First-principles data

hybrid DFT (HSE06) run on A-type lanthanum(III) oxide, F replacing O, charge 0, spin 1/2, on the O site with 6 La at a mean 2.73 Å, about C3v symmetry, nucleus: La with 7 O at 2.35 to 2.73 Å, 3.88 Å from the atom with the most spin, mean of 3 alike (remark: hardly checked against measurements for such a metal; this charge is never the stable one; the defect's images may have set the spin's place; the orbital term is left out, and may be large; the isotropic part lacks core polarization) finished: principal ¹³⁹La hyperfine value (smallest in size) = 2.05 MHz, principal ¹³⁹La hyperfine value (middle in size) = 2.23 MHz, principal ¹³⁹La hyperfine value (largest in size) = 2.33 MHz